Computed values

1. C2 N2 S2 Sn1 (space group P-1, triclinic): r²SCAN+rVV10 electron mass (at 16° from [011]) 0.74 m_e, electron mass (at 17° from [01−1]) 1.9 m_e, electron mass (at 3° from a) 5.7 m_e
2. Al1 Bi1 O8 V2 (space group P-3m1, trigonal): r²SCAN gap slope with pressure 10.6 meV/GPa, calculated gap slope with log volume -1.25 eV, calculated least direct gap slope with log volume -3.28 eV, hydrostatic bulk modulus 118 GPa
3. C3 Ta4 Zn1 (space group P6₃/mmc, hexagonal): r²SCAN shear modulus 168 GPa, Young's modulus 410 GPa, Poisson ratio 0.22, density 13.5 g/cm³, hydrostatic bulk modulus 242 GPa, universal anisotropy index 0.08
4. TaNb2VTe8 (space group R3m): r²SCAN+rVV10 electrons per atom (filled shells, Ta 5d) 4.1, band centre from the Fermi level (filled shells, Ta 5d) -2.44 eV, electrons per atom (filled shells, Nb 4d) 4.2, band centre from the Fermi level (filled shells, Nb 4d) -2.33 eV, electrons per atom (filled shells, V 3d) 3.9, band centre from the Fermi level (filled shells, V 3d) -1.74 eV
5. Cu2 Pd8 Se1 (space group Immm, orthorhombic): r²SCAN permittivity at 633 nm (ε1) -6.2, permittivity at 633 nm (ε2) 18
6. Cl6 Ra2 V1 (space group P2₁/c, monoclinic): r²SCAN+U+rVV10 electron effective mass 0.62 m_e
7. Ag2 F3 (space group C2/c, monoclinic): HSE06 calculated least direct gap 2.35 eV
8. As2 Ge1 K2 (space group Ibam, orthorhombic): r²SCAN+rVV10 distance to the next valence band 0.41 eV
9. MgGaAs (space group Cmcm): r²SCAN bulk modulus 64 GPa
10. red HgI₂: r²SCAN+rVV10 elastic constant (C11) 32.0 GPa, elastic constant (C12) 5.9 GPa, elastic constant (C13) 12.1 GPa, elastic constant (C33) 16.4 GPa, elastic constant (C44) 6.0 GPa, elastic constant (C66) 2.4 GPa
11. CuAl2-type FeGe₂: r²SCAN log moment slope with log volume 1.61, hydrostatic bulk modulus 116 GPa
12. Cl4 K1 Nb1 O1 (space group C2, monoclinic): r²SCAN+rVV10 volume 24 Å³/atom